Computed values

Formula; Case; Functional; Remark; Result
HF2⁻-mediated Mo–O bond scission in the MoO3 model cluster MoO2(OH)-OMoO2OH in water; with 6 extra explicit water molecules and 1 M etchant, route where the new group first attaches to the metal; r2SCAN-D4/SMD//B3LYP-D4; "this method missed its lab check; includes the metal's uptake of water; the metal may hold too few waters; forms with a further bridge, which can be much lower, were left out"; "ΔG(separated reactants → reactant complex) at 25 °C -28.6 kJ mol⁻¹; ΔG of TS1 for Mo-F bond formation at 25 °C with respect to the separate reactants -16.3 kJ mol⁻¹; ΔG for forming the first intermediate, with the bond unbroken and a new non-water ligand on the metal, from the separate reactants at 25 °C -50.1 kJ mol⁻¹; ΔG(TS2, Mo–F formation + H transfer) vs. separated reactants at 25 °C -27.7 kJ mol⁻¹; relative free energy of the bond-intact second intermediate bearing a new non-aqua ligand on the metal (25 °C, sum of isolated reactants set to zero) -64.6 kJ mol⁻¹; free energy of the third transition state (Mo-O bond breaking) with respect to the isolated reactants at 25 °C -28.2 kJ mol⁻¹"
Si(OH)3–CH3 + F⁻(aq) (Si–C cleavage, low-k OSG cluster model); 1 M etchant, 4 more waters treated explicitly, associative channel; ωB97M-V/C-PCM//B3LYP-D4; this method missed its lab check; "ΔG(separated reactants → reactant complex) at 25 °C 5.8 kJ mol⁻¹; ΔG of TS1 for Si-F bond formation at 25 °C with respect to the separate reactants 48.9 kJ mol⁻¹; ΔG(INT) vs. separated reactants (adduct, 25 °C) 36.3 kJ mol⁻¹; Gibbs energy at 25 °C of the second transition state, where the Si–C bond is cleaved and hydrogen is transferred, referenced to infinitely separated reactants 154.6 kJ mol⁻¹; G(product complex) − G(separated reactants) at 25 °C -71.4 kJ mol⁻¹"
H2O2/NH3-mediated oxidation of the Ge-Ge bond of Ge(GeH3)2(OH)-GeH3 (cluster model for Ge) in water; nonconcerted oxidation, 3 additional explicit H₂O, 1 M preformed etchant complex; LC-ωPBE-D3(BJ)/SMD//B3LYP-D4; this method missed its lab check; "ΔG(separated reactants → reactant complex) at 25 °C 14.6 kJ mol⁻¹; ΔG(INT) vs. separated reactants (adduct, 25 °C) 38.6 kJ mol⁻¹; ΔG(TS2) vs. separated reactants (Ge–O formation, Ge–Ge and O–O scission, H transfer, 25 °C) 129.0 kJ mol⁻¹; G(product complex) − G(separated reactants) at 25 °C -344.2 kJ mol⁻¹"
aqueous H3PO4 attack on the Si-O bond of the Si(OH)-O corner site of a Si4O6 cage whose remaining corners carry H (model of SiO2); 1 M etchant, 3 more waters treated explicitly, associative channel; r2SCAN-D4/SMD//B3LYP-D4; this method missed its lab check; "ΔG(separated reactants → reactant complex) at 25 °C 9.0 kJ mol⁻¹; ΔG of TS1 for Si-O bond formation at 25 °C with respect to the separate reactants 34.1 kJ mol⁻¹; ΔG(INT) vs. separated reactants (adduct, 25 °C) 23.7 kJ mol⁻¹; G(TS2) − G(separated reactants) for Si–O bond breaking with H transfer at 25 °C 43.2 kJ mol⁻¹; G(product complex) − G(separated reactants) at 25 °C -58.8 kJ mol⁻¹"
the aqueous cleavage of the Si-O bond of SiF3-OZr(OH)3 (a cluster model of a silicate of Zr) by acid hydrolysis with H3O⁺; 3 further explicit waters, etchant at 1 mol/L, associative path; r2SCAN-D4/SMD//B3LYP-D4; "this method missed its lab check; includes the metal's uptake of water; the metal may hold too few waters; forms with a further bridge, which can be much lower, were left out"; "ΔG(separated reactants → reactant complex) at 25 °C -48.0 kJ mol⁻¹; G(TS1) − G(separated reactants) for Si–O bond formation with H transfer at 25 °C -12.7 kJ mol⁻¹; Gibbs energy change from the separated reactants to the first intermediate (adduct) at 25 °C -39.7 kJ mol⁻¹; G_rel of the 2nd TS (H transfer, 25 °C, reference: reactants at infinite separation) 1.2 kJ mol⁻¹; relative Gibbs energy of the adduct INT2 (25 °C, separated reactants as zero) -23.9 kJ mol⁻¹; free energy of the third transition state (Si-O bond breaking) with respect to the isolated reactants at 25 °C -4.9 kJ mol⁻¹"
aqueous cleavage of the Ge-Ge bond of GeH2-Ge on an edge of a ten-atom cage cut from germanium and capped with H, as on a (100) face (a cluster model of germanium) by HF2⁻; extra explicit H2O: 3, etchant: 1 mol/L, pathway: direct, no adduct; r2SCAN-D4/SMD//B3LYP-D4; this method missed its lab check; "ΔG(separated reactants → reactant complex) at 25 °C 23.9 kJ mol⁻¹; ΔG of the intermediate vs. separated reactants (bond broken, new group bound to the center, 25 °C) 125.3 kJ mol⁻¹; G_rel of the 2nd TS (H transfer, 25 °C, reference: reactants at infinite separation) 127.9 kJ mol⁻¹; G(product complex) − G(separated reactants) at 25 °C 45.2 kJ mol⁻¹"
aqueous cleavage of the Si-N bond of Si(OPO(OH)2)(OH)2-NHSiH3 (a cluster model of nitride in phosphoric acid) by F⁻ with NH4⁺; associative route in 1 M pre-associated etchant with 3 extra explicit solvent waters; ωB97M-V/SMD//B3LYP-D4; this method missed its lab check; "ΔG(separated reactants → reactant complex) at 25 °C -28.1 kJ mol⁻¹; ΔG of TS1 for Si-F bond formation at 25 °C with respect to the separate reactants 9.1 kJ mol⁻¹; ΔG(INT) vs. separated reactants (adduct, 25 °C) -49.7 kJ mol⁻¹; ΔG_TS2 relative to the free reactants (Si-N breaking, T = 25 °C) -42.1 kJ mol⁻¹; G(product complex) − G(separated reactants) at 25 °C -53.8 kJ mol⁻¹"
Si-Ge hydrolysis step in acidic wet etching of SiGe (modeled by the SiH3-GeH3 cluster) with aqueous H3O⁺; extra explicit H2O: 3, etchant: 1 mol/L, pathway: direct, no adduct; DLPNO-CCSD(T)/CBS//B3LYP-D4 plus ωB97M-V/SMD solvation; "this method missed its lab check; probably too high, as the hydronium must stay beside the bond"; "ΔG(separated reactants → reactant complex) at 25 °C 35.8 kJ mol⁻¹; Gibbs free energy of the transition state (Si–O formation, Si–Ge cleavage, 2 H transfers) relative to the separated reactants at 25 °C 171.4 kJ mol⁻¹; G(product complex) − G(separated reactants) at 25 °C -9.1 kJ mol⁻¹"
aqueous cleavage of the Si-O bond of Si(C(CH3)3)(CH3)2-OSiH3 (a cluster model of a silylated oxide or low-k film) by H3PO4; extra explicit H2O: 3, etchant: 1 mol/L, pathway: direct, no adduct; LC-ωPBE-D3(BJ)/SMD//B3LYP-D4; this method missed its lab check; "ΔG(separated reactants → reactant complex) at 25 °C 24.7 kJ mol⁻¹; relative free energy of the TS (Si-O formation, Si-O cleavage and 3 H transfers, separated reactants = 0, 25 °C) 131.5 kJ mol⁻¹; G(product complex) − G(separated reactants) at 25 °C 11.2 kJ mol⁻¹"